Simulation summary

Task: estimate the CHGNet 0.3.0 (machine-learned potential) result for NbVB₈ in C2/m.
Answer: mean atomic volume 8.3 Å³/atom

Q: What does HSE06 give for Ba₂MgS₂Cl₂ in I4/mmm?
A: The mean atomic volume is 27.8 Å³/atom.

Task: estimate the SOGGA result for PbCd₅Te₅S in R3.
Answer: mean atomic volume 33.2 Å³/atom

Task: estimate the SOGGA result for Ti₃Sn in I4/mmm.
Answer: mean atomic volume 17.3 Å³/atom